Relaxed structures from a DFT study of O2 adsorbed on Rh(100)

They can include metastable forms and reference structures, such as a clean host or a free molecule. Learned potentials proposed many of the starting structures, and made any amorphous part.

A slab (O2Rh80), relaxed in rev-vdW-DF2 with the first 48 atoms held:
82
Lattice="10.7803 0 0 0 10.7803 0 0 0 25" pbc="T T F"
Rh 0 0 6
Rh 2.695 0 6
Rh 5.39 0 6
Rh 8.085 0 6
Rh 0 2.695 6
Rh 2.695 2.695 6
Rh 5.39 2.695 6
Rh 8.085 2.695 6
Rh 0 5.39 6
Rh 2.695 5.39 6
Rh 5.39 5.39 6
Rh 8.085 5.39 6
Rh 0 8.085 6
Rh 2.695 8.085 6
Rh 5.39 8.085 6
Rh 8.085 8.085 6
Rh 1.347 1.347 7.906
Rh 4.043 1.347 7.906
Rh 6.738 1.347 7.906
Rh 9.433 1.347 7.906
Rh 1.347 4.043 7.906
Rh 4.043 4.043 7.906
Rh 6.738 4.043 7.906
Rh 9.433 4.043 7.906
Rh 1.347 6.738 7.906
Rh 4.043 6.738 7.906
Rh 6.738 6.738 7.906
Rh 9.433 6.738 7.906
Rh 1.347 9.433 7.906
Rh 4.043 9.433 7.906
Rh 6.738 9.433 7.906
Rh 9.433 9.433 7.906
Rh 0 0 9.811
Rh 2.695 0 9.811
Rh 5.39 0 9.811
Rh 8.085 0 9.811
Rh 0 2.695 9.811
Rh 2.695 2.695 9.811
Rh 5.39 2.695 9.811
Rh 8.085 2.695 9.811
Rh 0 5.39 9.811
Rh 2.695 5.39 9.811
Rh 5.39 5.39 9.811
Rh 8.085 5.39 9.811
Rh 0 8.085 9.811
Rh 2.695 8.085 9.811
Rh 5.39 8.085 9.811
Rh 8.085 8.085 9.811
Rh 1.342 1.348 11.747
Rh 4.048 1.347 11.747
Rh 6.74 1.347 11.723
Rh 9.43 1.348 11.723
Rh 1.363 4.029 11.75
Rh 4.027 4.029 11.75
Rh 6.731 4.047 11.723
Rh 9.439 4.047 11.723
Rh 1.347 6.738 11.726
Rh 4.043 6.738 11.726
Rh 6.74 6.738 11.727
Rh 9.431 6.738 11.727
Rh 1.363 9.446 11.75
Rh 4.027 9.446 11.75
Rh 6.732 9.428 11.723
Rh 9.439 9.428 11.723
Rh 5.42 2.703 13.549
Rh 8.085 2.697 13.548
Rh 10.75 2.703 13.549
Rh 5.42 10.772 13.549
Rh 8.085 10.778 13.548
Rh 10.75 10.772 13.549
Rh 2.695 5.409 13.556
Rh 5.393 5.396 13.553
Rh 8.085 5.385 13.552
Rh 10.777 5.396 13.553
Rh 2.695 8.066 13.556
Rh 5.393 8.079 13.553
Rh 8.085 8.09 13.552
Rh 10.777 8.079 13.553
Rh 2.695 2.725 13.669
Rh 2.695 10.75 13.669
O 2.692 0.663 15.477
O 2.693 2.032 15.477

A slab (O2Rh80), relaxed in rev-vdW-DF2 with the first 48 atoms held:
82
Lattice="10.7803 0 0 0 10.7803 0 0 0 25" pbc="T T F"
Rh 0 0 6
Rh 2.695 0 6
Rh 5.39 0 6
Rh 8.085 0 6
Rh 0 2.695 6
Rh 2.695 2.695 6
Rh 5.39 2.695 6
Rh 8.085 2.695 6
Rh 0 5.39 6
Rh 2.695 5.39 6
Rh 5.39 5.39 6
Rh 8.085 5.39 6
Rh 0 8.085 6
Rh 2.695 8.085 6
Rh 5.39 8.085 6
Rh 8.085 8.085 6
Rh 1.347 1.347 7.906
Rh 4.043 1.347 7.906
Rh 6.738 1.347 7.906
Rh 9.433 1.347 7.906
Rh 1.347 4.043 7.906
Rh 4.043 4.043 7.906
Rh 6.738 4.043 7.906
Rh 9.433 4.043 7.906
Rh 1.347 6.738 7.906
Rh 4.043 6.738 7.906
Rh 6.738 6.738 7.906
Rh 9.433 6.738 7.906
Rh 1.347 9.433 7.906
Rh 4.043 9.433 7.906
Rh 6.738 9.433 7.906
Rh 9.433 9.433 7.906
Rh 0 0 9.811
Rh 2.695 0 9.811
Rh 5.39 0 9.811
Rh 8.085 0 9.811
Rh 0 2.695 9.811
Rh 2.695 2.695 9.811
Rh 5.39 2.695 9.811
Rh 8.085 2.695 9.811
Rh 0 5.39 9.811
Rh 2.695 5.39 9.811
Rh 5.39 5.39 9.811
Rh 8.085 5.39 9.811
Rh 0 8.085 9.811
Rh 2.695 8.085 9.811
Rh 5.39 8.085 9.811
Rh 8.085 8.085 9.811
Rh 4.043 1.345 11.723
Rh 9.433 1.345 11.727
Rh 1.343 1.353 11.723
Rh 6.742 1.353 11.723
Rh 4.043 4.037 11.748
Rh 9.433 4.042 11.726
Rh 1.361 4.058 11.749
Rh 6.724 4.058 11.75
Rh 1.361 6.722 11.749
Rh 4.043 6.744 11.746
Rh 6.724 6.722 11.75
Rh 9.433 6.738 11.726
Rh 1.343 9.426 11.723
Rh 4.043 9.435 11.723
Rh 6.742 9.426 11.723
Rh 9.433 9.435 11.727
Rh 2.693 0 13.548
Rh 5.392 -0.001 13.548
Rh 2.687 2.665 13.549
Rh 5.399 2.665 13.549
Rh 2.687 8.115 13.549
Rh 5.398 8.115 13.549
Rh 0.005 0 13.552
Rh 8.081 0 13.552
Rh 8.091 2.692 13.553
Rh 10.774 2.692 13.553
Rh 8.105 5.39 13.556
Rh 10.761 5.39 13.556
Rh 8.091 8.088 13.553
Rh 10.774 8.088 13.553
Rh 2.664 5.39 13.669
Rh 5.42 5.39 13.669
O 3.358 5.38 15.478
O 4.726 5.379 15.478
